{"compound": "SrCaSeTe", "space_group": "R3m", "method": "PET-OMat-S+D3(BJ) (machine-learned potential)", "elastic stiffness c44 [GPa]": 36.16, "Poisson's ratio (Voigt–Reuss–Hill average)": 0.243, "longitudinal sound velocity vl (polycrystalline) [km/s]": 4.162, "polycrystalline transverse sound velocity [km/s]": 2.425, "Debye characteristic temperature from elastic data [K]": 256.2}